Simulation summary

first transition state of Y-O bond breaking in the aqueous etching of Y<sub>2</sub>O<sub>3</sub> by H<sub>3</sub>PO<sub>4</sub> (modeled with the Y(OH)F(H<sub>2</sub>O)-OY(OH)<sub>2</sub>(H<sub>2</sub>O) cluster), 3 further explicit waters, etchant at 1 mol/L, a path on which the metal first binds the new group; at this point: Y-O forms by B3LYP-D4/C-PCM -> magnitude of the imaginary wavenumber 88 cm^-1